Calculated properties

The (110) surface of Heusler TiFe2Sn in Fm-3m (8.4 Å film) was studied in GGA-PBEsol (remark: doubtful), where its surface energy equals 2.32 J m-2. Within WC, the (11-20) surface of LiCoO2 in P63mc (4.3 Å film) (remark: doubtful: it includes the strain energy of another functional's geometry) is found to have a surface energy of 2.23 J m-2. A (001)-oriented surface of Au (gold) in #225 (film thickness 8.3 Å) was studied in revPBE+D3(BJ), where its surface energy equals 1.96 J m-2. In experiments on Au (Fm-3m), the mean surface energy is 1.41 J/m² (near melting point). The (110) surface of LiPd2Sn in Fm-3m (6.6 Å film) was studied in PET-OMat-S (machine-learned potential), where its surface energy equals 0.83 J m-2. A (110)-oriented surface of PtInGa in #216 (film thickness 8.8 Å) was studied in GGA-PBE, where its surface energy equals 0.77 J m-2. The (010) surface of Al5PAs3Sb in Cm (6.1 Å film) was studied in GGA-PBEsol, where its surface energy equals 0.83 J m-2. Within GGA-PBEsol, a (110)-oriented surface of zinc blende gallium(III) antimonide in #216 (film thickness 17.6 Å) (remark: doubtful: it includes the strain energy of another functional's geometry) is found to have a surface energy of 0.56 J m-2. Within GGA-PBEsol, the (10-10) surface of Cu2InGaO4 in P-3m1 (10.9 Å film) is found to have a surface energy of 0.61 J m-2. A (10-10)-oriented surface of NiAu in #166 (film thickness 4.9 Å) was studied in MACE-MPA-0 (machine-learned potential), where its surface energy equals 1.02 J m-2. Within r²SCAN, a (11-20)-oriented surface of KNO3 (nitrate of potash) in #160 (film thickness 5.5 Å) is found to have a surface energy of 0.22 J m-2. Within SevenNet-0 (machine-learned potential), a (001)-oriented surface of AlTaO4 (aluminum orthotantalate) in #12 (film thickness 12.4 Å) is found to have a surface energy of 0.68 J m-2. A (001)-oriented surface of C54 titanium digermanide (film thickness 4.4 Å) was studied in revPBE (remark: doubtful: it includes the strain energy of another functional's geometry), where its surface energy equals 1.18 J m-2. Within LDA, a (100)-oriented surface of ordered Si2.5Ge1.5C in #44 (film thickness 3.5 Å) (remark: doubtful: it includes the strain energy of another functional's geometry) is found to have a surface energy of 1.04 J m-2. A (001)-oriented surface of B1 tantalum(IV) carbide (film thickness 6.7 Å) was studied in PET-OMAD-S (machine-learned potential), where its surface energy equals 1.66 J m-2. When TaC (phase not stated) is measured, the mean surface energy is 1.29 J/m² (1373 K). Within GGA-PBE, a (010)-oriented surface of HfZr2Ni3Al3 in #38 (film thickness 11.8 Å) (remark: doubtful: it includes the strain energy of another functional's geometry) is found to have a surface energy of 2.12 J m-2. Within MACE-MPA-0 (machine-learned potential), a (110)-oriented surface of gamma-titanium monoaluminide (film thickness 7.9 Å) is found to have a surface energy of 1.62 J m-2. The (0001) surface of hcp Ni in P63/mmc (16.1 Å film) was studied in LDA, where its surface energy equals 2.41 J m-2. In experiments on Ni (Fm-3m), the mean surface energy is 2.385 J/m² (high temperature, printed temperature unit doubtful). Within LDA, a (010)-oriented surface of ordered W0.75Mo0.25 in #65 (film thickness 4.5 Å) (remark: doubtful: it includes the strain energy of another functional's geometry) is found to have a surface energy of 3.40 J m-2. Within r²SCAN, a (0001)-oriented surface of Ti2O3 (dititanium trioxide) in #167 (film thickness 11.5 Å) is found to have a surface energy of 1.85 J m-2. Within GGA-PBE, the (100) surface of SnGeO4 in Cmmm (9.8 Å film) is found to have a surface energy of 1.02 J m-2. A (001)-oriented surface of ZrTi2N3 in #71 (film thickness 18.4 Å) was studied in LDA (remark: doubtful: it includes the strain energy of another functional's geometry), where its surface energy equals 3.25 J m-2. The (11-20) surface of In3AsSb2 in P3m1 (9.0 Å film) was studied in LDA (remark: doubtful: it includes the strain energy of another functional's geometry), where its surface energy equals 0.54 J m-2. Within PET-OMat-S (machine-learned potential), a (10-10)-oriented surface of CdSn2Te3 in #164 (film thickness 15.5 Å) is found to have a surface energy of 0.20 J m-2. A (11-20)-oriented surface of SrPtZnGa in #160 (film thickness 8.7 Å) was studied in r2SCAN+SOC (remark: doubtful: it includes the strain energy of another functional's geometry), where its surface energy equals 0.96 J m-2.